## CoSbS (P213), neutral S-on-Sb antisite, 24-atom cell
DFT-PBEsol results
average outward relaxation of the first-neighbor shell around the defect: -0.163 Å
largest host-atom relaxation distance: 0.198 Å

## V2Hf2CN3 (0 1 0) surface (C2/m, monoclinic), 6.1 Å slab
PET-OMAD-S (machine-learned potential) results
surface formation energy: 2.56 J m-2

## Ge2Si (I-4m2, tetragonal), antimony atom occupying a germanium lattice site (next to 4 Ge), substituted fraction x = 1/20
DFT (r2SCAN) results
substitution energy: 1.09 eV

## As2Sb2SeTe5 (Pm, monoclinic), ultrathin sheet, 1L
PBEsol+D3(BJ) results
energy of cleavage: 0.84 J m-2